{"formula": "ilmenite-type ZnSiO3", "sg": "#148", "xc": "r²SCAN", "modulus of rigidity [GPa]": 76.9, "E [GPa]": 206}
{"formula": "Os3C4O4Br8", "sg": "P-1", "xc": "r2SCAN+rVV10", "largest atomic magnetic moment [μB]": 1.16, "magnetisation μ0M [T]": 0.00, "FM stabilisation energy against the most favourable competing order [meV per magnetic atom]": -5}